Pt2S2SeTe in P2/m, neutral Pt-on-Te antisite, 24-atom cell
functional: DFT (LDA)
density of states within about 0.4 eV of the Fermi level: 0.167 states/eV per atom

In5Al2As7 in I-4m2, Ti_In (site 3 of 3), 1 of 10 replaced
functional: r2SCAN+D3(BJ)
net spin moment of the cell: 1 μB
largest spin moment on one atom: 0.874 μB

CaAgSb(0 1 0) surface in Pnma, film thickness 4.6 Å
functional: DFT-r2SCAN
remark: doubtful: it includes the strain energy of another functional's geometry
surface energy: 0.77 J/m2

anatase-type ZrO2(1 1 0) surface, film thickness 5.7 Å
functional: DFT (LDA)
electron affinity: 3.25 eV
measured: ZrO2 (phase not stated): electron affinity = 2.07 eV